Calculations on Br6 Cs2 Ta1 [P-3m1] with MS-PBEl yield a cell volume per atom of 41.8 Å³/atom. Calculations on Ba3Cu4Sb4 [C2/m] (at 4 GPa) with GGA-PBEsol yield a cell volume per atom of 24.1 Å³/atom. With r²SCAN, we obtain for In1 Ru2 Y3 [P4/mmm] a cell volume per atom of 21.9 Å³/atom. Calculations on C7Br9N [Fdd2] with r2SCAN+D3(BJ) yield a cell volume per atom of 23.5 Å³/atom. Calculations on W4Mo3 [R-3m] (-2.4% biaxial strain in the (0001) plane) with HSE yield a cell volume per atom of 15.3 Å³/atom. Calculations on MgCu2WN4 [I-42m] with GGA-PBEsol yield a cell volume per atom of 11.8 Å³/atom. With SOGGA, we obtain for N4 Ta1 Zr4 [I4/m] a cell volume per atom of 12.6 Å³/atom. With DFT-LDA, we obtain for H1 In1 O1 [P-1] (remark: doubtful: it relaxed to a cell whose proportions differ from the given one's by over 8%) a cell volume per atom of 13.7 Å³/atom. Calculations on Co2AlSn [Cmcm] with PET-OMat-S (machine-learned potential) yield a cell volume per atom of 13.7 Å³/atom. With GGA-PBEsol, we obtain for Al4 As1 N2 Sb1 [P3m1] (at a pressure of 20 GPa) a cell volume per atom of 13.6 Å³/atom. Calculations on Lu1 O4 Sb1 [I41/amd] with r²SCAN yield a cell volume per atom of 14.2 Å³/atom. Calculations on Ag2 Al1 Se4 Sr1 [I222] with GGA-PBEsol yield a cell volume per atom of 23.8 Å³/atom. With PET-OMat-S (machine-learned potential), we obtain for Cr1 Ni3 [Pmmn] a cell volume per atom of 10.9 Å³/atom. Calculations on Fe1 Pd3 Ti4 [P4/mmm] with GGA-PBEsol yield a cell volume per atom of 14.4 Å³/atom. With HSE06+D3(BJ), we obtain for C4N5Se3 [P-1] (at 4.5 GPa) a cell volume per atom of 12.3 Å³/atom. Calculations on Al4 Co1 Ir2 Ni1 [P4mm] with GGA-PBEsol yield a cell volume per atom of 12.5 Å³/atom. Calculations on Ba2 Fe3 O5 [Cmmm] with PET-OMat-S (machine-learned potential) (remark: doubtful: it relaxed to a cell whose proportions differ from the given one's by over 8%) yield a cell volume per atom of 16.4 Å³/atom. With GGA-PBEsol, we obtain for Al1 Ga2 In2 Sb5 [C2221] a cell volume per atom of 31.0 Å³/atom. Calculations on Pb2ZrTiO6 (PZT 50/50) [P4/mmm] with r²SCAN yield a cell volume per atom of 13.4 Å³/atom. Calculations on half-Heusler HfIrSb with optPBE-vdW yield a cell volume per atom of 21.4 Å³/atom. Calculations on Mg4Sn3GeP8 [P1] with GGA-PBEsol yield a cell volume per atom of 24.1 Å³/atom. Calculations on C1 Fe1 Si1 [C2/m] (NSP calculation) with r²SCAN yield a cell volume per atom of 9.4 Å³/atom. Calculations on Fe2Si (diiron silicide) [P-62m] (at a pressure of 1.5 GPa) with MACE-MPA-0 (machine-learned potential) (remark: doubtful: it relaxed to a cell whose proportions differ from the given one's by over 8%) yield a cell volume per atom of 11.2 Å³/atom. With GGA-PBEsol, we obtain for Al5 Ni1 Rh4 [P4/mmm] a cell volume per atom of 12.9 Å³/atom. Calculations on Ca1 Cs1 I1 O6 Sr1 [R3] with SevenNet-l3i5 (machine-learned potential) yield a cell volume per atom of 17.6 Å³/atom. Calculations on CdHfF6 [P4/mmm] (P4/mmm order with 67% unlike pairs) with r²SCAN yield a cell volume per atom of 19.0 Å³/atom. With HSE06+D3, we obtain for PF3 [Ama2] (-1.5% biaxial strain in the (100) plane) a cell volume per atom of 17.9 Å³/atom. Calculations on Co1 In8 Zr2 [P4/mmm] with GGA-PBEsol yield a cell volume per atom of 20.8 Å³/atom. With MACE-MPA-0 (machine-learned potential), we obtain for Al1 Ga1 In1 N3 [I212121] (remark: doubtful: a label or description may not fit the structure that was computed) a cell volume per atom of 12.5 Å³/atom. Calculations on TiSnTaS6 [P3m1] (-0.5% uniaxial strain along [11-20]) with optB88-vdW yield a cell volume per atom of 20.8 Å³/atom. Calculations on ZrSeS4 [P2/m] with PET-OMAD-S+D3(BJ) (machine-learned potential) yield a cell volume per atom of 20.0 Å³/atom. With r²SCAN, we obtain for Au3 Ga6 Pd1 [P3m1] (at a pressure of 16 GPa) a cell volume per atom of 16.3 Å³/atom.